low-density amorphous InGaZnO4 (5.53 g/cm³), O atom (bonded to 1 In, 1 Ga and 2 Zn; 3.39 Å from the defect) at an O vacancy (charge 0; the missing O was bonded to 2 In and 1 Ga; nearest metals In at 1.5 Å, In at 2.0 Å, Ga at 2.9 Å, Ga at 3.2 Å and In at 3.2 Å) | r2SCAN (remark: not checked against measurements; a learned potential made the glass; with the core hole its sign may differ) | O 1s binding energy shift in the initial-state approximation, relative to the O mean in the pristine film: -0.15 eV | defect-induced initial-state shift in the O 1s binding energy of the same atom: -0.08 eV